At the SevenNet-0 (machine-learned potential) level, Cu2SiSe4 (space group I-42m) (under biaxial strain of +2.4% in the (110) plane, other dimensions fixed) shows a total energy per atom referenced to zero strain of 6.269 meV atom⁻¹ and an average in-plane stress (tensile positive) of 1.688 GPa.
At the DFT-PBEsol level, Mn2IrO4 (space group P2/m) shows a total magnetic moment per atom of 1.29 μ_B/atom.
At the GAM level, Pt2Pd3Ni3 (space group Pmmm) shows a total magnetic moment per atom of 0.55 μ_B/atom.
According to HSEsol, Ba3MnBi2O9 (space group P-3m1) has a computed E_g of 0.00 eV.
At the HLE17 level, MoRh3Co2 (space group P-6m2) shows a density of states N(E) averaged over approximately E_F ± 0.2 eV of 0.858 states/eV per atom, a spin polarization near E_F of -29.50 % and a largest atomic spin magnetic moment of 1.930 μB.
At the rVV10 level, HfZrS4 (space group P-3m1) shows a computed E_g of 0.81 eV.
At the DFT-PBEsol level, Hf5Mn4Cu (space group P4/mmm) shows a total magnetic moment per atom of 0.18 μ_B/atom.
According to HISS, C6H4BCl3N2Se (space group C2/m) (P = 4.5 GPa) has a computed E_g of 2.04 eV.